Calculated properties

NiPdGe2 (Pmn21)
functional: r2SCAN
real part of the dielectric function at 633 nm: 3.0
imaginary part of the dielectric constant at a wavelength of 633 nm: 25

CeCu2Ge2 (I4/mmm)
functional: r2SCAN
real part of the dielectric function at 633 nm: 0.15
imaginary part of the dielectric constant at a wavelength of 633 nm: 19

La4GeAsI2 (P2/m, #10)
functional: r2SCAN+rVV10
real part of the dielectric function at 633 nm: 4.3
imaginary part of the dielectric constant at a wavelength of 633 nm: 4.2

Sn4AsTe2S (P2/m, #10)
functional: r2SCAN+rVV10
real part of the dielectric function at 633 nm: -9.0
imaginary part of the dielectric constant at a wavelength of 633 nm: 49

MnFe2Zn intermetallic (P4/mmm, #123)
functional: r2SCAN
real part of the dielectric function at 633 nm: -4.9
imaginary part of the dielectric constant at a wavelength of 633 nm: 18

TaNb3Mo intermetallic (Cm, #8)
functional: r2SCAN
real part of the dielectric function at 633 nm: -3.7
imaginary part of the dielectric constant at a wavelength of 633 nm: 23

Sc5Pd6Ga intermetallic (Immm, #71)
functional: r2SCAN
real part of the dielectric function at 633 nm: -4.1
imaginary part of the dielectric constant at a wavelength of 633 nm: 6.5

Ag2Al intermetallic (Cm, #8)
functional: r2SCAN
real part of the dielectric function at 633 nm: -11
imaginary part of the dielectric constant at a wavelength of 633 nm: 20

strontium rhodium silicide (SrRhSi2) (R-3m, #166)
functional: r2SCAN
real part of the dielectric function at 633 nm: -1.6
imaginary part of the dielectric constant at a wavelength of 633 nm: 7.8

LaRh2Al10 intermetallic (Cmcm, #63)
functional: r2SCAN
real part of the dielectric function at 633 nm: -0.42
imaginary part of the dielectric constant at a wavelength of 633 nm: 34

AgGaSe2 (Pmn21)
functional: r2SCAN+rVV10
real part of the dielectric function at 633 nm: 10
imaginary part of the dielectric constant at a wavelength of 633 nm: 4.4

HfNiAl2 intermetallic (P4/mmm, #123)
functional: r2SCAN
real part of the dielectric function at 633 nm: -0.28
imaginary part of the dielectric constant at a wavelength of 633 nm: 18

calcium gold germanide (CaAu4Ge2) (C2/m, #12)
functional: r2SCAN
real part of the dielectric function at 633 nm: -4.6
imaginary part of the dielectric constant at a wavelength of 633 nm: 26

scandium magnesium titanium nitride (ScMgTi2N) (P4/mmm, #123)
functional: r2SCAN
real part of the dielectric function at 633 nm: 2.4
imaginary part of the dielectric constant at a wavelength of 633 nm: 19

cesium copper protactinium sulfide (CsCuPaS4) (P21/m, #11)
functional: r2SCAN+rVV10
real part of the dielectric function at 633 nm: 8.4
imaginary part of the dielectric constant at a wavelength of 633 nm: 8.5

hafnium titanium arsenide (Hf3Ti2As3) (P63/mcm, #193)
functional: r2SCAN
real part of the dielectric function at 633 nm: 2.0
imaginary part of the dielectric constant at a wavelength of 633 nm: 19